{"compound": "VRu3Si2", "space_group": "P4/mmm", "method": "DFT (PBEsol)", "lowest optical phonon at the zone centre (negative if imaginary) [cm⁻¹]": 102.4}
{"compound": "Ba2Pt6GeAs", "space_group": "R-3m", "method": "DFT (PBEsol)", "lowest optical phonon at the zone centre (negative if imaginary) [cm⁻¹]": 42.23}
{"compound": "V4Cr2Mn3", "space_group": "P-3m1", "method": "DFT (PBEsol)", "lowest optical phonon at the zone centre (negative if imaginary) [cm⁻¹]": 191.0}
{"compound": "Nb2WRuO8", "space_group": "Cmmm", "method": "DFT (PBEsol)", "lowest optical phonon at the zone centre (negative if imaginary) [cm⁻¹]": -231.4}
{"compound": "LaRhNiSnAs", "space_group": "P4/nmm", "method": "PET-OMat-S (machine-learned potential)", "lowest optical phonon at the zone centre (negative if imaginary) [cm⁻¹]": -42.00}
{"compound": "MgLa3Al2", "space_group": "P-3m1", "method": "PET-OMat-S (machine-learned potential)", "lowest optical phonon at the zone centre (negative if imaginary) [cm⁻¹]": 50.45}
{"compound": "SrTiF6 (strontium fluorotitanate)", "space_group": "R-3m", "method": "DFT (PBEsol)", "lowest optical phonon at the zone centre (negative if imaginary) [cm⁻¹]": -31.46}
{"compound": "HfPdAgAl", "space_group": "F-43m", "method": "PET-OMAD-S (machine-learned potential)", "lowest optical phonon at the zone centre (negative if imaginary) [cm⁻¹]": 96.35}
{"compound": "VPd2NiGe2", "space_group": "P-4m2", "method": "MACE-MPA-0 (machine-learned potential)", "lowest optical phonon at the zone centre (negative if imaginary) [cm⁻¹]": 68.51}
{"compound": "Zr2Co2Au", "space_group": "P4/mbm", "method": "SevenNet-l3i5 (machine-learned potential)", "lowest optical phonon at the zone centre (negative if imaginary) [cm⁻¹]": 53.51}
{"compound": "TiNi4Cu3", "space_group": "I4/mmm", "method": "DFT (PBEsol)", "lowest optical phonon at the zone centre (negative if imaginary) [cm⁻¹]": 149.8}
{"compound": "SrSc4Zn5", "space_group": "P4/mmm", "method": "PET-OMat-S (machine-learned potential)", "lowest optical phonon at the zone centre (negative if imaginary) [cm⁻¹]": 55.70}